DFT results

## MgZnO2 in Pmn2_1, (100) slab, 5.0 Å film
rigid-ion Morse (force field) results
surface energy γ: 1.28 J/m²

## C54 TiSi2 in Fddd, (010) surface, 12.3 Å film
GGA-PBE results
N(E) within ~0.2 eV of EF: 0.502 states/eV per atom

## pilsenite (Bi4Te3), neutral vacant Te site (3-fold site), 28-atom cell, Te-rich
LDA results
remark: doubtful: it includes the strain energy of another functional's geometry
formation energy: 1.91 eV

## Mg4Cd3O7 in C2/m
r2SCAN+rVV10 results
formation energy from the elements: -2.20 eV per atom

## hexagonal WC in P-6m2, F substituting for C, 1 in 18
r²SCAN results
substitutional energy: 1.13 eV

## CaBiS2F in P4/nmm, 2D form, 2 layers
HSE06@PBE results
E_vac − E_VBM: 5.15 eV

## gamma-TeO2, (010) slab, 10.2 Å film
r²SCAN results
E_vac − E_VBM: 6.03 eV

## HfZrC2 in R-3m, (10-10) surface, 5.7 Å film
LDA results
remark: doubtful: it includes the strain energy of another functional's geometry
surface energy γ: 4.19 J/m²

## alpha-PbO2-type SnO2, (001) slab, 10.6 Å film
GGA-PBE results
E_vac − E_VBM: 7.29 eV
measured: SnO2 (P42/mnm): ionisation energy 7.9 eV (valence band maximum relative to vacuum)

## Si4Ge3C in P-43m
GGA-PBEsol results
N(E) within ~0.4 eV of EF: 0.106 states/eV per atom
enthalpy of mixing ΔH_mix from the F-43m end members SiC and SiGe: 257.5 meV per atom

## HgZn3S4 in Cm, (010) slab, 3.9 Å film
GGA-PBE results
electron affinity (EA): 3.69 eV

## NbMoN2 in P-6m2, (11-20) slab, 4.4 Å film
PW91 results
N(E) within ~0.2 eV of EF: 0.693 states/eV per atom

## PtSeTe in P3m1, neutral Se-on-Te antisite defect, 27-atom cell, from the pure elements
PET-OMat-S (machine-learned potential) results
formation energy: 0.08 eV

## hexagonal ZnSe, (10-10) slab, 6.9 Å film
HSE06@PBE results
E_vac − E_VBM: 6.37 eV
measured: ZnSe (F-43m): ionisation energy 6.7 eV (approximate value)

## CrMo3 in Fm-3m
MACE-MPA-0 (machine-learned potential) results
V/N: 14.7 Å^3/atom

## SiTe2 in P-3m1, sheet, 3 layers
LDA results
calculated bandgap energy: 0.00 eV

## HfMoSi in Pnma, (010) surface, 6.9 Å film
GGA-PBEsol results
work function φ: 4.02 eV

## Pd3PtSe4S4 in P-1
GGA-PBEsol results
formation energy from the elements: -0.29 eV per atom

## NbSiC2 in P3m1
GGA-PBEsol results
N(E) within ~0.4 eV of EF: 0.324 states/eV per atom

## InI in Cmcm, (100) slab, 9.5 Å film
r²SCAN results
average nearest-neighbour interatomic distance: 3.192 Å
film thickness (nucleus to nucleus): 7.553 Å
minimum atomic pair distance r_min: 3.123 Å

## A15 Nb3Ga in Pm-3n
GGA-PBE results
N(E) within ~0.4 eV of EF: 1.257 states/eV per atom

## MoW2Sn6 in C222
GGA-PBE results
remark: doubtful: it includes the strain energy of another functional's geometry
enthalpy of mixing ΔH_mix from the P6222 end members MoSn2 and WSn2: -2.774 meV per atom

## SnGe4SeTe4 in R3m, (11-20) slab, 6.3 Å film
GGA-PBE results
E_vac − E_VBM: 4.66 eV

## Zn4SeS3 in Cm
SevenNet-0 (machine-learned potential) results
V/N: 21.1 Å^3/atom

## VAsBr in P3m1, 2D form, 1 layer
PBE+D3(BJ) results
calculated bandgap energy: 0.00 eV

## rhombohedral Sb in R-3m, (0001) surface, 7.4 Å film
PBEsol+SOC results
remark: doubtful: it includes the strain energy of another functional's geometry
surface energy γ: 0.27 J/m²

## Ba2TiO4 in I4/mmm, neutral Ba self-interstitial, 35-atom cell, from the pure elements
GGA-PBEsol results
remark: doubtful
formation energy: 5.15 eV

## Na2CoGaO4 in C2/m
r2SCAN+rVV10 results
V/N: 9.6 Å^3/atom

## SnHfSi2O8 in Imm2
GGA-PBEsol results
remark: doubtful: it includes the strain energy of another functional's geometry
enthalpy of mixing ΔH_mix from the Immm end members SnSi3O8 and SnHf3O8: 61.77 meV per atom

## Na2PdC2 in P-3m1, Ga-for-C substitution, under -2% of biaxial strain in the (0001) plane (on the ordered crystal's own axes), 1 in 12
SCAN results
calculated occupied-unoccupied gap: 0.039 eV

## HfSnS2Se2 in P2/m, neutral vacant Se site, under +0.5% of biaxial strain in the (100) plane, 24-atom cell, from the pure elements
PET-MAD-S 1.6 (machine-learned potential) results
remark: doubtful: it includes the strain energy of another functional's geometry
formation energy: 1.70 eV

## Zr3Te2S in R32, (10-10) slab, 3.7 Å film
GGA-PBE results
average nearest-neighbour interatomic distance: 2.708 Å
film thickness (nucleus to nucleus): 3.573 Å
minimum atomic pair distance r_min: 2.562 Å